First-principles data

NbSeS<sub>2</sub> (P2<sub>1</sub>/m) by r²SCAN+rVV10 → total solar absorptance of a smooth, flat surface 57 %, plasmonic figure of merit −ε′/ε″ at 633 nm 0.00, 633 nm reflectivity 41 %
Mg<sub>3</sub>SnI<sub>6</sub>Cl<sub>2</sub> (P-3m1) by r²SCAN+rVV10 → magnetic moment 0.00 μB/atom
LiAlH (P4/mmm) by r²SCAN+rVV10 → formation energy from the elements -0.19 eV/atom
ZnSiP<sub>2</sub>S<sub>8</sub> (P-42m) by optB86b-vdW → D<sub>calc</sub> 2.28 g/cm³, E<sub>compound</sub> − E<sub>competing</sub> phases 54 meV per atom